Calculated properties

aluminum nitride (AlN) (P6$_3$mc, #186), ordered substitutional alloy with Sc occupying 1/6 of the Al sites, wurtzite structure, neutral Al5ScN6 cell of symmetry P31m, in tension along [0001], other stresses relaxed by r2SCAN → shortest interatomic distance d(Al–N) at the highest stress for pairs that were neighbours before straining 1.88 Å, largest separation of initially neighbouring aluminum and nitrogen atoms at the highest stress reached 2.25 Å, shortest interatomic distance d(Sc–N) at the highest stress for pairs that were neighbours before straining 2.08 Å, largest separation of initially neighbouring scandium and nitrogen atoms at the highest stress reached 2.31 Å